First-principles data

According to PBEsol, the (100) surface of CeCu2Si2 [I4/mmm] (6.0 Å film) has a surface energy γ of 1.84 J m⁻². According to AM05, a (11-20)-oriented surface of rhombohedral ZnHg3Se2Te2 [R3m, no. 160] (thickness t = 11.0 Å) (remark: doubtful: it includes the strain energy of another functional's geometry) has a surface energy γ of 0.13 J m⁻². At the HSE06 level, a (010)-oriented surface of orthorhombic NiPuC2 [Amm2, no. 38] (thickness t = 9.0 Å) (remark: doubtful: it includes the strain energy of another functional's geometry) shows a surface energy γ of 1.92 J m⁻². According to r²SCAN, a (101)-oriented surface of tetragonal Pd2Nb3 [I4/mmm, no. 139] (thickness t = 5.5 Å) has a surface energy γ of 2.29 J m⁻². At the MACE-MPA-0 (machine-learned potential) level, the (10-10) surface of Al3PAs2 [P63mc] (10.3 Å film) shows a surface energy γ of 0.63 J m⁻². According to HSE06, a (11-20)-oriented surface of rhombohedral Co2Sb3 [R-3c, no. 167] (thickness t = 9.6 Å) (remark: doubtful: it includes the strain energy of another functional's geometry) has a surface energy γ of 1.16 J m⁻². At the PET-OMat-S (machine-learned potential) level, a (11-20)-oriented surface of hexagonal Hf4GeC2P [P-6m2, no. 187] (thickness t = 6.6 Å) shows a surface energy γ of 2.12 J m⁻². According to HISS, a (110)-oriented surface of tetragonal Ni2PtFe2Mn [P4mm, no. 99] (thickness t = 5.6 Å) (remark: not the ground state; doubtful: it includes the strain energy of another functional's geometry) has a surface energy γ of 1.49 J m⁻². At the LDA level, a (100)-oriented surface of tetragonal CuAg3 [P4/nmm, no. 129] (thickness t = 8.5 Å) (remark: doubtful: it includes the strain energy of another functional's geometry) shows a surface energy γ of 1.69 J m⁻². According to SCAN+rVV10, the (11-20) surface of Ge2Si7C [R3m] (7.5 Å film) (remark: doubtful: it includes the strain energy of another functional's geometry) has a surface energy γ of 1.26 J m⁻². According to PBEsol, a (010)-oriented surface of monoclinic Ni3Te2Se4 [C2/m, no. 12] (thickness t = 7.3 Å) has a surface energy γ of 0.73 J m⁻². According to HSE06, a (110)-oriented surface of tetragonal W3GeSi5 [I4mm, no. 107] (thickness t = 9.1 Å) (remark: doubtful: it includes the strain energy of another functional's geometry) has a surface energy γ of 2.48 J m⁻². According to PBEsol, a (001)-oriented surface of monoclinic AlGa2ScO6 [C2/c, no. 15] (thickness t = 10.3 Å) has a surface energy γ of 1.43 J m⁻². At the HISS level, the (001) surface of YIr4Ga6 [I-42m] (9.2 Å film) (remark: doubtful: it includes the strain energy of another functional's geometry) shows a surface energy γ of 1.81 J m⁻². At the PET-MAD-S 1.6 (machine-learned potential) level, the (11-20) surface of Mg2B [P-3m1] (7.8 Å film) shows a surface energy γ of 1.20 J m⁻². According to HSE06, a (110)-oriented surface of tetragonal In4Pd5Zr [P4/mmm, no. 123] (thickness t = 7.1 Å) (remark: doubtful: it includes the strain energy of another functional's geometry) has a surface energy γ of 0.98 J m⁻².